Computed values

Task: estimate the r2SCAN result for monoclinic Ba4Rh3O10 (barium rhodium oxide) in P21/c, No. 14.
Answer: magnetization 0.14 T and spin polarisation P(E_F) -100 %